Calculated properties

Ti4AlC2Bi [P-6m2, no. 187] by DFT (r2SCAN) => Im ε_inter at ħω = 0.5 eV 69, Im ε_inter at ħω = 0.75 eV 44, Im ε_inter at ħω = 1 eV 30, Im ε_inter at ħω = 1.25 eV 26, Im ε_inter at ħω = 1.5 eV 23, Im ε_inter at ħω = 2 eV 17
LiTlPaS4 [P21/m] by DFT (r2SCAN) => volume 22.9 A^3/atom